* AlH(CH3)2 adsorbed on Al/Sc-terminated Al3Sc(111) precovered with 2.5 (MeCp) per nm², 2.03 nm² cell: rev-vdW-DF2 (remark: the surface itself rearranges; the layer rearranges into a higher form than its reference, and a lower one may exist; may include a further rebuilding of the surface) net QTAIM charge on the adsorbate -0.35 e, change in work function due to adsorption 0.10 eV, highest adsorbate normal-mode frequency (harmonic approximation) 3041 cm-1
* SiHI2 adsorbed on Si-terminated NbSi2(10-12) precovered with 7.8 CH3 per nm², 1.53 nm² cell: rev-vdW-DF2 (remark: the surface itself rearranges; the layer rearranges into a higher form than its reference, and a lower one may exist; an adsorbate has partly split; may include a further rebuilding of the surface) net QTAIM charge on the adsorbate -0.85 e, change in work function due to adsorption 0.37 eV, highest adsorbate normal-mode frequency (harmonic approximation) 1518 cm-1
* SiIOCH(CH2N(CH3)2)(CH3) adsorbed on Ni/Si-terminated NiSi(010) (axes b < a < c): rev-vdW-DF2 (remark: some starts fell apart, so it may be short-lived) net QTAIM charge on the adsorbate -0.24 e, Δφ on adsorption at 1.16 nm² per adsorbate -1.13 eV, highest adsorbate normal-mode frequency (harmonic approximation) 3073 cm-1
* MeOH adsorbed on Si(111), with one OH on each top Si atom, undissociated, 0.87 molecules/nm²: r²SCAN+rVV10 (remark: an idealized termination) net atoms-in-molecules (Bader) charge on the adsorbate 0.03 e, vacuum-level change caused by the adsorbate -0.31 eV
* CH3N(CH3)CHCH adsorbed on the (100) facet of NiAl with Al as the terminating layer: rev-vdW-DF2 net QTAIM charge on the adsorbate -2.17 e, Δφ on adsorption at 1.0 nm² per adsorbate -0.71 eV, highest adsorbate normal-mode frequency (harmonic approximation) 3034 cm-1
* CHNH2 adsorbed on Al/Ru-terminated RuAl(110): rev-vdW-DF2 net QTAIM charge on the adsorbate -0.61 e, Δφ on adsorption at 1.01 nm² per adsorbate -0.65 eV, highest adsorbate normal-mode frequency (harmonic approximation) 3357 cm-1
* SiH2(NEt2)2 adsorbed on bare Cu2O(111), undissociated, 0.81 molecules/nm²: r²SCAN+rVV10 (remark: at best metastable, as a reacted form is lower in r2SCAN+rVV10) net atoms-in-molecules (Bader) charge on the adsorbate 0.24 e, vacuum-level change caused by the adsorbate -0.76 eV
* atomic O adsorbed on Si-terminated tetragonal WSi2(112) precovered with 14.5 O per nm², in-plane cell area 1.24 nm²: rev-vdW-DF2 (remark: the surface itself rearranges; the layer rearranges into a higher form than its reference, and a lower one may exist; the layer has a lower arrangement that the search missed; may include a further rebuilding of the surface) net QTAIM charge on the adsorbate -1.61 e, change in work function due to adsorption 0.00 eV, highest adsorbate normal-mode frequency (harmonic approximation) 884 cm-1
* EtSH adsorbed on hydroxylated monoclinic ZrO2(-111), with 2.3 terminal OH, 2.3 bridging OH and 2.3 H2O per nm², undissociated, 0.75 molecules/nm²: r²SCAN+rVV10 net atoms-in-molecules (Bader) charge on the adsorbate 0.07 e, vacuum-level change caused by the adsorbate -0.34 eV
* trisilylamine adsorbed on fluorinated bixbyite In2O3(111), with 3.4 bridging F per nm², undissociated, 0.56 molecules/nm²: r²SCAN+rVV10 (remark: at best metastable, as a reacted form is lower in r2SCAN+rVV10; a bond of the surface opens) net atoms-in-molecules (Bader) charge on the adsorbate 0.28 e, vacuum-level change caused by the adsorbate -0.23 eV
* HCHO adsorbate on Ru(0001) with a preadsorbed Me-amd density of 3.1 nm⁻², 1.59 nm² cell, Me-amd: N,N'-dimethylacetamidinate: rev-vdW-DF2 net QTAIM charge on the adsorbate -0.65 e, change in work function due to adsorption 0.02 eV, highest adsorbate normal-mode frequency (harmonic approximation) 2542 cm-1
* SiH3(NMe2) adsorbed on bare anatase TiO2(001), coverage 0.78 per nm², intact: r²SCAN+rVV10 (remark: the real surface's reconstruction is left out; the surface is metastable, as it has a lower form) net atoms-in-molecules (Bader) charge on the adsorbate 0.34 e, vacuum-level change caused by the adsorbate -0.19 eV
* EtOH adsorbed on GaAs(100)-(2×2), ending in As-S pairs, undissociated, 0.78 molecules/nm²: r²SCAN+rVV10 net atoms-in-molecules (Bader) charge on the adsorbate -0.01 e, vacuum-level change caused by the adsorbate -0.36 eV
* Cu(iPr-amd) adsorbed on Al-terminated θ-CuAl2(001) precovered with 16.4 H per nm², 1.83 nm² cell, iPr-amd: N,N'-diisopropylacetamidinate: rev-vdW-DF2 (remark: the surface itself rearranges; the layer rearranges into a higher form than its reference, and a lower one may exist; may include a further rebuilding of the surface) net QTAIM charge on the adsorbate -0.56 e, change in work function due to adsorption -0.90 eV, highest adsorbate normal-mode frequency (harmonic approximation) 3137 cm-1
* dicobalt hexacarbonyl tert-butylacetylene adsorbed on GaN(0001), with OH on three in four of the top Ga atoms and H2O on the rest, undissociated, 0.95 molecules/nm²: r²SCAN+rVV10 (remark: the slab has an unscreened polarization field; the surface is metastable, as it has a lower form) net atoms-in-molecules (Bader) charge on the adsorbate -0.01 e, vacuum-level change caused by the adsorbate 0.19 eV
* MoOCl4 on clean monoclinic HfO2(-111), undissociated, 0.76 molecules/nm²: r²SCAN+rVV10 net atoms-in-molecules (Bader) charge on the adsorbate -0.37 e, vacuum-level change caused by the adsorbate 0.68 eV